We ran rev-vdW-DF2//r2SCAN+rVV10 on the reaction [C6H4N3]* + MoCl5 → Cl* + [C6H4N3]MoCl4 at a full inhibitor layer of benzotriazole (bound by benzotriazole + OH* → C6H4N3* + H2O; 3.6 per nm²), less one molecule per cell, on amorphous Al2O3 with 7.2 OH per nm² (1.11 nm² cell) (remark: not checked against measurements; from a constrained structure, not a true saddle; one patch of a glass that a learned potential made; the slab has a lower form; the true top may be higher) and found that its saddle-point energy relative to the isolated reactants is 0.17 eV and its activation energy from the adsorbed state is 1.52 eV.
When the reaction Al-N + H2O → Al-OH + H-N of one molecule with one Al-N bond in Al3O3N in the amorphous state (lowest located in a site search for this bond type) is calculated with r2SCAN+rVV10 (remark: barely checked against measurements; a learned potential made the glass; probably about 0.2 eV too low, to judge by coupled cluster on molecules; the search is unsure in glasses with a metal; the molecule may have easier ways to react), the TS energy (relative to the isolated molecule and bare glass) is 0.28 eV.
We ran optB88-vdW//r2SCAN+rVV10 on the reaction Mo(cht)(CO)3 → Mo(cht)(CO)2* + CO (Mo(cht)(CO)3 = tricarbonyl(cycloheptatriene)molybdenum) at a full inhibitor layer of butylphosphonic acid (bound by BuPO3H2 + OH* → PC4H10O3* + H2O; 3.4 per nm²) on amorphous SiO2 with 4.1 OH per 100 Å² of surface (1.45 nm² supercell) (remark: not checked against measurements; from a constrained structure, not a true saddle; one patch of a glass that a learned potential made; the slab has a lower form) and found that its saddle-point energy relative to the isolated reactants is 2.97 eV, its activation energy from the adsorbed state is 3.94 eV and its inhibitor-induced shift in transition-state energy (inhibited minus uninhibited surface, each at its best site) is 2.55 eV.
We ran optB88-vdW//r2SCAN+rVV10 on the reaction O-[C4H12NSi]* + Hf(NMe2)4 → O-Hf(NMe2)3* + [C4H12NSi]NMe2 (Hf(NMe2)4 = tetrakis(dimethylamido)hafnium) at a full inhibitor layer of bis(dimethylamino)dimethylsilane (bound by SiMe2(NMe2)2 + H* → SiC4H12N* + C2H7N; 3.1 per nm²), less one molecule per cell, on amorphous Ta2O5 with 4.7 OH per 100 Å² of surface (1.27 nm² supercell) (remark: not checked against measurements; from a constrained structure, not a true saddle; one patch of a glass that a learned potential made; other bonds change too; the slab has a lower form; the true top may be higher) and found that its saddle-point energy relative to the isolated reactants is 0.32 eV and its activation energy from the adsorbed state is 1.44 eV.